Computed values

Compound, Symmetry, Case, Theory, Remark, Result
isolated neutral Cu–Br atom pair, -, "lowest-lying state found, classical elastic scattering, repulsive part of the interaction, Cu initially at rest, vs. Br lab kinetic energy", scalar-relativistic r2SCAN, not checked against measurements, nuclear stopping cross section at 226 eV 404 eV Å²; nuclear stopping cross section at 677 eV 779 eV Å²; nuclear stopping cross section at 2257 eV 1470 eV Å²; nuclear stopping cross section at 6772 eV 2260 eV Å²
4H-SiC, P63mc, "Mg on Si's site next to a vacancy of C, on the hexagonal site of Si and the quasi-cubic site of C, net spin 1 μB at charge +1 and 0 μB at charge 0", DFT (r2SCAN), such values missed their lab check, luminescence band width at 0 K for capture of an electron by the defect with charge +1 0.38 eV
an extra Mo atom in porous organosilicate glass (SiCOH) with two methyl groups to three Si, -, "charge +2, Fermi level at mid-gap, mean over cells' lowest sites", DD-PBE0 on r2SCAN geometries, not checked against measurements; the glass is a bond-switching model, insertion energy relative to an isolated Mo atom -1.19 eV
gaseous ZrCl(NH2)3, -, name: triamidochlorozirconium, PBE0-D3(BJ)//ωB97X-D3(BJ), not checked against measurements, ionization energy without geometry relaxation 9.14 eV; ionization energy (adiabatic) 8.47 eV
the aqueous cleavage of the Si-N bond of Si(NH2)2(OH)-NHSiH3 (a cluster model of silicon nitride) by HF, -, "3 further explicit waters, etchant at 1 mol/L, associative path", r2SCAN-D4/SMD//B3LYP-D4, this method missed its lab check, "Gibbs free energy of association of the separated reactants into the reactant complex at 25 °C -12.0 kJ/mol; ΔG_TS1 relative to the sum of the isolated reactants (Si–O bond making, T = 25 °C) 14.7 kJ/mol; Gibbs free energy of the first intermediate (adduct) relative to the separated reactants at 25 °C -8.8 kJ/mol; second-intermediate free energy referenced to the free reactants (adduct, 25 °C) -15.5 kJ/mol; ΔG‡ of TS3 (step with 3 H transfers) with respect to the separated reactants at 25 °C -6.2 kJ/mol; free energy of adduct intermediate IM3 with respect to the isolated reactants at 25 °C -55.9 kJ/mol"
"monoclinic ZrO2, space group P21/c, doped with calcium (3.12% of cation sites) and containing 1.56% compensating oxygen vacancies", -, "0 GPa, Zr31CaO63 quasirandom supercell, single configuration", hybrid DFT (HSE06), not checked against measurements, theoretical energy band gap (counting any defect levels) 5.29 eV
isolated Cu adatom on Co(0001) covered with 0.25 ML of I, -, -, transition-state theory on r2SCAN+rVV10, "not checked against measurements; the added element's arrangement is assumed; the prefactor is assumed, and may be tenfold off", site-to-site jump frequency per path along the easiest direction at 25 °C 82000 s⁻¹; site-to-site jump frequency per path along the easiest direction at 100 °C 4e+06 s⁻¹; site-to-site jump frequency per path along the easiest direction at 250 °C 3.5e+08 s⁻¹; site-to-site jump frequency per path along the easiest direction at 400 °C 4.6e+09 s⁻¹
"near-interface oxygen vacancy in a-SiO2/a-InGaZnO4, structural model 2", -, "site with 2 Ga and 1 Zn neighbors in amorphous InGaZnO4, 3.2 Å away from interface 1, electron chemical potential at the a-InGaZnO4 VBM, with respect to O2 molecules", HISS, one site in one model; not converged with the cell's size; not checked against measurements, E^f (q = +1) 1.71 eV; E^f (q = 0) 4.35 eV
"aqueous reaction Si(NH2)(OH)2-NHSiH3 + F⁻ (Si–N cleavage, SiN_x cluster model)", -, "3 additional explicit H₂O, etchant at 1 mol L⁻¹, alternative pathway (associative) rather than the lowest found", ωB97M-V/C-PCM//B3LYP-D4, this method missed its lab check; ωB97M-V's Si-N barriers are far below those from measured etch rates, Gibbs free energy barrier at 25 °C (largest rise from the reactants or any preceding minimum) 76.2 kJ/mol
"CF4 on θ = 0.5 ML O (threefold hollows, 2×1) on Mo(110)", -, "non-dissociative adsorption, θ = 0.89 nm⁻²", vdW-DF2, not checked against measurements, adsorption energy E_ads (negative = exothermic) -0.21 eV
"amorphous mixed oxide of indium, gallium and zinc in the atomic proportions 4:1:1", -, "O atom (neighbours Zn at 1.94 Å (which has 5 O), In at 2.04 Å (6 O), In at 2.05 Å (5 O); 3.16 Å from the defect) at an O vacancy (charge 0; the missing O was bonded to 3 In and 1 Zn; nearest metals In at 1.9 Å, In at 2.0 Å, In at 2.4 Å, Zn at 2.7 Å and Ga at 3.6 Å), 1 eV line broadening, absolute energy scale set by the measured peak of ZnO", r2SCAN with half a core hole, not checked against measurements; a learned potential made the glass; it may ionize in a larger cell, "O K-edge absorption cross section at the 1st of 5 peaks 0.83 Mb; maximum cross-section σ_max of O K-edge absorption peak 2 of 5 0.83 Mb; oxygen K-edge X-ray absorption cross section at peak 3 of 5 0.76 Mb; O K-edge NEXAFS peak height (absolute cross section, 4th of 5 peaks) 0.72 Mb; O K-edge NEXAFS peak height (absolute cross section, 5th of 5 peaks) 0.73 Mb"
an isolated pair of neutral Rb and Tc atoms, -, "lowest electronic state found, classical scattering by the repulsive part of the potential, by centre-of-mass energy", scalar-relativistic CCSD(T), "not checked against measurements; less sure, as one determinant describes the pair poorly", transport cross section at 100 eV 4.79 Å²; transport cross section at 300 eV 3.05 Å²; transport cross section at 1000 eV 1.66 Å²; transport cross section at 3000 eV 0.863 Å²
the gas-phase reaction InH2(tBu) → InH + isobutane, -, -, ωB97M-V//PBE0-D3(BJ), not checked against measurements, ΔH_rxn at 298 K -35.9 kJ/mol; G(products) − G(reactants) at 298 K and 1 bar -71 kJ/mol; G(products) − G(reactants) at 500 K and 1 bar -95 kJ/mol; G(products) − G(reactants) at 700 K and 1 bar -118 kJ/mol
clean (10-10) surface of AlN following HF adsorption to a coverage of 6.5 molecules/nm², -, "reaction HF(g) → HF(surface, split or whole), 0.93 nm² slab cell", HSE06//r2SCAN+rVV10, not checked against measurements, average reaction energy from zero to this coverage -3.44 eV; average ΔE of reaction over the coverage range from 4.3 per nm² to the present coverage -3.17 eV
hydrolytic cleavage in water of the germanium–hydrogen bond of germanium modeled as a GeH(GeH3)(OH)–H cluster, -, "direct pathway with no adduct intermediate, in pure water, 3 extra water molecules treated explicitly", ωB97M-V/C-PCM//B3LYP-D4, this method missed its lab check, "Gibbs free energy of association of the separated reactants into the reactant complex at 25 °C 16.1 kJ/mol; G(TS) − ΣG(isolated reactants) at 25 °C for Ge–O formation and Ge–H scission with transfer of 3 H 174.2 kJ/mol; product-complex free energy at 25 °C, referenced to the free reactants -1.2 kJ/mol"
α-quartz SiO2, -, "P(Si)–O(i), charge +1, atom: P with 4 O at 1.52 to 1.58 Å, part of the defect", PBEsol ΔSCF on r2SCAN geometries, "such values missed their lab check, which had only other elements", P 2p core-level shift with respect to P_Si in the +1 charge state -0.17 eV
hydroxylated (-111) face of monoclinic-phase HfO2 with singly coordinated OH at 2.3 nm⁻² and bridging OH at 2.3 nm⁻², -, "band of the O-H stretch of hydrogen-bonded OH bonded to two Hf and Mo (one mode per cell) at the reacting site after the step Mo(CO)6 → Mo(CO)5* + CO, 1.3 nm² per periodic cell", r2SCAN+rVV10, not checked against measurements; the product may have lower forms, absolute IR intensity A per cell (E-field perpendicular to the surface) 0.0 km/mol
Br⁺ fragment ion production via e⁻ + BBrI → BI + Br⁺ + 2e⁻ in the gas phase, -, -, r2SCAN-D4//ωB97X-D3(BJ), not checked against measurements, thermochemical threshold at 0 K 15.18 eV
aqueous species Ru(NH2OH)(OH)(H2O)4²⁺, -, "octahedral, doublet, ligand bound by 1 amine N, protonated at O on N; ligand, in any protonation state: hydroxylamine", ωB97M-V/SMD//B3LYP-D4 with no outer waters, -, Wiberg bond index between Ru and the amine N of the ligand 0.47; ruthenium–hydroxo Wiberg bond order (WBO) 0.79; minimum Ru–water Wiberg bond order 0.27; maximum ruthenium–water bond order (Wiberg) 0.37
ZnGaInO4, P2/m, "Ga(Zn)–V(In), q = -2 defect on the In lattice site with d(In–O) = 2.15–2.21 Å (×6), Ga/Zn row-ordered model", DFT (r2SCAN), -, Bader partial charge q on one oxygen atom lying 1.2 Å from the defect center -1.28 e; Bader partial charge q on one gallium atom lying 1.8 Å from the defect center 1.91 e; Bader partial charge q on one oxygen atom lying 2.0 Å from the defect center -1.30 e; average Bader charge of 2 O atoms 2.8 Å from the defect center -1.28 e; Bader partial charge q on one indium atom lying 2.9 Å from the defect center 1.94 e; average Bader charge of 2 O atoms 3.1 Å from the defect center -1.31 e
the reaction MoHCp2* → MoH(Cp)* + (Cp)* on Si-terminated Mo3Si(110), -, -, harmonic transition-state theory on RPBE//rev-vdW-DF2, -, "log10 of the rate constant of the forward reaction in s⁻¹ at 200 °C 9.2; log10 of the rate constant of the forward reaction in s⁻¹ at 300 °C 9.7; log10 of the rate constant of the forward reaction in s⁻¹ at 400 °C 10.1; 300 °C reverse rate constant per site at unit coverages, log10(k/s⁻¹) -2.4"
O vacancy occupied by a single H atom in a-Ga2O3, -, "total charge +1, r(Ga–H) = 1.56 Å, r(H···O) = 2.79 Å to the nearest O", DFT (r2SCAN), a learned potential made the glass; this method's wavenumbers just missed their lab check, highest harmonic vibrational frequency of H 1888 1/cm; Bader atomic charge of H -0.42 e
rutile GeO2, -, "Ga(Ge)–V(O), defect charge of +1", DFT (r2SCAN), such values missed their lab check, initial-state ΔBE(O 1s) vs. defect-free crystal (single atom at r = 4.7 Å from defect center) 0.81 eV
bare TiN(100) versus amorphous Al2O3 with 7.2 OH per nm², -, "initial uptake of dicarbonyl(methylcyclopentadienyl)(nitrosyl)molybdenum after the inhibitor acetic acid (100 Pa; a layer with a one-molecule gap in each cell wherever it stays), precursor pressure of 10 Pa", transition-state theory on optB88-vdW//r2SCAN+rVV10 (no better than guessing on published processes), "r2SCAN+rVV10 missed its lab check on sticking probabilities; first steps on ideal surfaces, not a film's selectivity; one patch of a glass that a learned potential made; the slab has a lower form; this approach missed its lab check on selectivity; uptake on Al2O3 is rough; uptake on TiN(100) may be too low", "log₁₀ of the uptake selectivity ratio, TiN(100) over Al2O3, at 150 °C 14.8; log₁₀ of the uptake selectivity ratio, TiN(100) over Al2O3, at 250 °C 12.9; log₁₀ of the uptake selectivity ratio, TiN(100) over Al2O3, at 350 °C 11.0"